First-principles data

1. Ti2Fe4BeAl in P4/mmm: DFT (r2SCAN) total magnetic moment per atom 0.72 μB per atom
2. NbV26N27 in #187: DFT (r2SCAN) total magnetic moment per atom 0.00 μB per atom
3. CaTi4O8 in #2: r2SCAN+U+rVV10 total magnetic moment per atom 0.00 μB per atom
4. LiAg4F5 in #79: DFT (r2SCAN) total magnetic moment per atom 0.00 μB per atom
5. CuCd2(BF4)2F6 in #2: HSEsol (remark: the magnetic order is undecided) total magnetic moment per atom 0.00 μB per atom
6. Li4CdGe2TeS6 in #9: r2SCAN+rVV10 total magnetic moment per atom 0.00 μB per atom
7. CdTi5Nb6O26 in #10: DFT (r2SCAN) total magnetic moment per atom 0.00 μB per atom
8. LaSbTe in P4/nmm: r2SCAN+rVV10 total magnetic moment per atom 0.00 μB per atom
9. TaMoO4 in I41md: hybrid DFT (HSE06) total magnetic moment per atom 0.00 μB per atom
10. Hf3Pt3CuInSn2 in #44: DFT (r2SCAN) total magnetic moment per atom 0.00 μB per atom
11. Co4NiPt in #5: DFT (r2SCAN) total magnetic moment per atom 1.40 μB per atom
12. Ca3USi2O10 in C2/m: hybrid DFT (HSE06) total magnetic moment per atom 0.00 μB per atom
13. strontium copper titanate in #204: hybrid DFT (HSE06) total magnetic moment per atom 0.00 μB per atom
14. Cs3Sn2Cl7 in I4/mmm: r2SCAN+rVV10 total magnetic moment per atom 0.00 μB per atom
15. VO2F in P3121: r2SCAN+U total magnetic moment per atom 0.00 μB per atom
16. Hf7V9Si8 in #99: DFT (r2SCAN) total magnetic moment per atom 0.00 μB per atom
17. NaLiMgSnSe4 in #82: r2SCAN+rVV10 total magnetic moment per atom 0.00 μB per atom
18. Ti2IrPtGe2 in P-4m2: DFT (r2SCAN) total magnetic moment per atom 0.00 μB per atom
19. Hf31RuO64 in Cm: DFT (r2SCAN) total magnetic moment per atom 0.00 μB per atom
20. Hf2Zr5TlC6Bi in P3m1: DFT (r2SCAN) total magnetic moment per atom 0.00 μB per atom
21. Ca3La3Cu16Al7 in #160: DFT (r2SCAN) total magnetic moment per atom 0.00 μB per atom
22. FeNi2Cu in #123: DFT (r2SCAN) total magnetic moment per atom 1.14 μB per atom
23. Cs2S8O25 in #1: r2SCAN+rVV10 total magnetic moment per atom 0.00 μB per atom
24. Ba2Bi2O5 in Pnma: DFT (r2SCAN) total magnetic moment per atom 0.00 μB per atom